CoNiSi4 (P4/mmm)
functional: PET-OMat-S (machine-learned potential)
polycrystalline shear modulus in the Voigt-Reuss-Hill approximation: 49.83 GPa
Young's modulus (Voigt–Reuss–Hill average): 134.7 GPa
mixing enthalpy with respect to Fm$\bar{3}$m NiSi$_2$ and Fm$\bar{3}$m CoSi$_2$: -33.46 meV per atom

Sn$_3$Se$_4$S$_2$ (P$\bar{1}$)
functional: SevenNet-0+D3(BJ) (machine-learned potential)
polycrystalline shear modulus in the Voigt-Reuss-Hill approximation: 14.18 GPa
Young's modulus (Voigt–Reuss–Hill average): 37.12 GPa
Hill-averaged Poisson ratio: 0.309

SnPbSe$_2$ (P4/mmm)
functional: PBEsol
remark: doubtful: the result may have an error that comes from the set-up or the analysis
polycrystalline shear modulus in the Voigt-Reuss-Hill approximation: 30.22 GPa
Young's modulus (Voigt–Reuss–Hill average): 76.83 GPa
Hill-averaged Poisson ratio: 0.271
polycrystalline longitudinal sound velocity: 3.619 km s⁻¹
polycrystalline transverse sound velocity: 2.028 km s⁻¹
Debye temperature from elastic wave velocities: 223.1 K

ordered MoSe$_{1.5}$Te$_{0.5}$ (Cm)
functional: PET-OMat-S+D3(BJ) (machine-learned potential)
polycrystalline shear modulus in the Voigt-Reuss-Hill approximation: 34.24 GPa
Young's modulus (Voigt–Reuss–Hill average): 85.62 GPa
Hill-averaged Poisson ratio: 0.251

HfSnS$_2$Se$_2$ (Pm)
functional: PET-OMAD-S+D3(BJ) (machine-learned potential)
polycrystalline shear modulus in the Voigt-Reuss-Hill approximation: 24.76 GPa
Young's modulus (Voigt–Reuss–Hill average): 62.26 GPa

Al$_3$As$_2$Bi (I$\bar{4}$m2)
functional: PET-OMat-S (machine-learned potential)
polycrystalline shear modulus in the Voigt-Reuss-Hill approximation: 32.36 GPa
Young's modulus (Voigt–Reuss–Hill average): 80.96 GPa

Cu3Au-type PtNi$_3$
functional: PET-OMat-S (machine-learned potential)
polycrystalline shear modulus in the Voigt-Reuss-Hill approximation: 89.00 GPa
Young's modulus (Voigt–Reuss–Hill average): 233.5 GPa
elastic tensor component C$_{11}$: 284.3 GPa
elastic tensor component C$_{12}$: 168.1 GPa
elastic tensor component C$_{44}$: 118.5 GPa
Hill-averaged Poisson ratio: 0.312

K$_3$BiO$_3$ (P2$_1$3)
functional: PBEsol
polycrystalline shear modulus in the Voigt-Reuss-Hill approximation: 9.98 GPa
Young's modulus (Voigt–Reuss–Hill average): 25.64 GPa
elastic tensor component C$_{11}$: 32.09 GPa
elastic tensor component C$_{12}$: 13.70 GPa

ordered Sn$_{0.25}$Si$_{0.75}$ (P3m1)
functional: r2SCAN
polycrystalline shear modulus in the Voigt-Reuss-Hill approximation: 52.16 GPa
Young's modulus (Voigt–Reuss–Hill average): 127.5 GPa
elastic tensor component C$_{11}$: 152.9 GPa
elastic tensor component C$_{12}$: 41.57 GPa
elastic tensor component C$_{13}$: 29.13 GPa
elastic tensor component C$_{33}$: 184.4 GPa

YScAl4N6 (Cm)
functional: SevenNet-0 (machine-learned potential)
polycrystalline shear modulus in the Voigt-Reuss-Hill approximation: 73.24 GPa
Young's modulus (Voigt–Reuss–Hill average): 192.8 GPa
Hill-averaged Poisson ratio: 0.316

InGa3N4 (P-43m)
functional: PET-MAD-S 1.6 (machine-learned potential)
polycrystalline shear modulus in the Voigt-Reuss-Hill approximation: 92.07 GPa
Young's modulus (Voigt–Reuss–Hill average): 235.0 GPa
mixing enthalpy with respect to F$\bar{4}$3m GaN and F$\bar{4}$3m InN: 44.93 meV per atom
Hill-averaged Poisson ratio: 0.276
Vickers hardness (empirical model): 13.90 GPa
polycrystalline longitudinal sound velocity: 6.827 km s⁻¹

Fe$_3$Co$_2$Al (P4/mmm)
functional: EAM (force field)
polycrystalline shear modulus in the Voigt-Reuss-Hill approximation: 48.52 GPa
Young's modulus (Voigt–Reuss–Hill average): 127.9 GPa
elastic tensor component C$_{11}$: 200.8 GPa
elastic tensor component C$_{12}$: 133.8 GPa
elastic tensor component C$_{13}$: 117.2 GPa
elastic tensor component C$_{33}$: 102.2 GPa